Q: What does DFT (r2SCAN) give for monoclinic Ba₃CuIn₂ (C2/c)?
A: The 5p-projected electron count per In site in the occupied bands is 3.1 and the occupied In 5p band center relative to the Fermi level is -1.33 eV.

Q: What does DFT (r2SCAN) give for tetragonal Sc₅Si₃ (I4/mcm)?
A: The avg. Bader charge (Sc) is 1.35 e and the avg. Bader charge (Si) is -2.19 e.